First-principles data

According to transition-state theory on r²SCAN+rVV10, the reaction Si-CH3 + HBr → Si-Br + CH4 of one molecule with one Si-CH3 bond in porous OSG (SiCOH) network of composition Si27C18O45H54 with three Si atoms for every two methyl groups (single site chosen for a low-energy product: bond length 1.84 Å, Si under attack with 3 O and 1 C neighbors, departing C with 3 H and 1 Si neighbors and angles to the bond of 110°, 111° and 111°) (remark: not checked against measurements; the glass is a bond-switching model; may be several orders of magnitude too high; no tunnelling or back reaction) has a log₁₀ k (k in s⁻¹, from the reactant complex, 25 °C) of -17.4 and a lg r at 25 °C (reaction frequency r per bond in s⁻¹, gas uptake equilibrated at 1 bar) of -20.7.
According to GGA-PBEsol, Ta3 cluster adsorbed on clean GaN(10-10) (lowest-energy isomer identified, without surface reaction) (remark: the same calculation in r2SCAN+rVV10 missed its lab check; the intact adatom is only metastable; rests on an intact structure that is metastable against reacting with the surface; the flat form isn't level) has a binding energy per atom relative to isolated adatoms (positive = bound) of 0.17 eV and a detachment energy of one atom to an isolated adatom of 0.95 eV.
According to r²SCAN, grain boundary diffusion of H along the Σ5 (310)[001] symmetric tilt grain boundary in fcc Au (remark: this method missed its lab check) has an activation energy Q for diffusion parallel to [001], incl. any defect formation of 0.13 eV, an activation energy Q for diffusion parallel to [1-30], incl. any defect formation of 0.25 eV, a change in diffusion activation energy from bulk to boundary (direction of lowest activation energy) of -0.04 eV and a Qgb − Qv + E_seg (minimum over directions, E_seg < 0 for segregation) of -0.42 eV.
At the HSE06 on r²SCAN geometries level, an In atom (neighbours O at 2.07, 2.12, 2.12, 2.18 and 2.18 Å; nearest metal Zn at 2.91 Å; 4.66 Å from the defect) at an O vacancy with one H 3.4 Å away (charge 0; as H on metal; the missing O was bonded to 1 Ga and 3 Zn; the metals nearest to the vacant site are Zn at 1.8 Å, Ga at 1.8 Å, Zn at 2.9 Å, Zn at 3.4 Å and Zn at 3.4 Å) in In-Ga-Zn oxide (amorphous, 1:1:2 metal atomic ratio) (remark: a learned potential made the glass; this form is never the stable one in HSE06) shows a s-channel spin population in the atom's projector augmented-wave sphere of 0.002 electrons, a l = 1 projected spin population in the atom's PAW augmentation sphere of 0.001 electrons and a d-orbital spin population in the atom's PAW sphere of 0.001 electrons.
At the HISS level, C on O's site with added H near the interface of amorphous SiO2 on amorphous InGaZnO4 (6.7 Å into the amorphous InGaZnO4 from interface 2) (remark: one site in one model; a metastable level in HSE06; the glass itself may hold the carrier; the passivant doesn't stay bonded at the defect; a nearby site is lower; a lower state of another sort isn't counted; includes a wider rearrangement of the stack; an unsure charge correction; its depth differs with its charge; the same calculation in HSE06 missed its lab check) shows a Fermi level above the amorphous InGaZnO4 VBM at which charge states +7 and +5 have equal formation energy of 3.26 eV.
According to PBEsol on rescaled r²SCAN geometries, one P atom captured by the Pt monovacancy in platinum dialuminide (PtAl2) (Fm-3m, No. 225) (P neighboring 8 Al, incl. Pt vacancy formation, μ_P from P2(g), μ_Pt from pure Pt) (remark: not checked against measurements) has a solution energy without ZPE correction of -0.07 eV and an E_sol incl. r2SCAN ZPE of -0.05 eV.
According to B3LYP-D4/C-PCM, the second transition state in the aqueous cleavage of the Si-O bond of Si(OH)3-OGe(OH)3 (a cluster model of SiGe's oxide) by HF2⁻ with NH4⁺ (3 further explicit waters, etchant at 1 mol/L, its parts already together, associative path; at this point: H transfer) has a Si(central)–O(leaving) bond length of 1.852 Å and an imaginary frequency magnitude of 185 cm-1.
According to r²SCAN, a Ga atom (neighbours O at 1.86, 1.91 and 1.93 Å; nearest metal Zn at 3.02 Å; 1.8 Å from the defect) with the most spin in its sphere at an O vacancy holding one H (charge 0; as H on metal; the missing O was bonded to 1 Ga and 2 Zn; nearest metals Ga at 1.8 Å, Zn at 1.9 Å, Zn at 1.9 Å, Zn at 3.2 Å and Zn at 3.3 Å) in amorphous Ga-Zn oxide (Ga:Zn = 1:5) (remark: a learned potential made the glass; it may ionize in a larger cell; this form is never the stable one in HSE06) has a s-channel spin population in the atom's projector augmented-wave sphere of 0.170 electrons, a l = 1 projected spin population in the atom's PAW augmentation sphere of 0.109 electrons and a d-orbital spin population in the atom's PAW sphere of -0.001 electrons.